hexagonal GaErO<sub>3</sub> by DFT (r2SCAN) => mean atomic volume 12.0 Å³/atom
FeMnTaScSi<sub>2</sub> in Pmc2<sub>1</sub>, no. 26 by DFT (r2SCAN) => mean atomic volume 14.7 Å³/atom
Nb<sub>5</sub>TaK<sub>6</sub>O<sub>18</sub> in Pmm2, no. 25 by DFT (r2SCAN) => mean atomic volume 12.9 Å³/atom
Ag3ZnIn in P-1 by DFT (r2SCAN) => mean atomic volume 17.7 Å³/atom
Pa<sub>2</sub>SrO<sub>6</sub> in I4/mmm, no. 139 by DFT (r2SCAN) => mean atomic volume 13.7 Å³/atom
InCs<sub>7</sub>As<sub>8</sub>S<sub>16</sub> in P1, no. 1 by r2SCAN+rVV10 => mean atomic volume 29.9 Å³/atom
Ni<sub>3</sub>Ti<sub>2</sub>Sb<sub>3</sub> in Imm2, no. 44 by DFT (r2SCAN) => mean atomic volume 18.7 Å³/atom
IrCsTe<sub>2</sub> in R-3m, no. 166 by r2SCAN+rVV10 => mean atomic volume 30.3 Å³/atom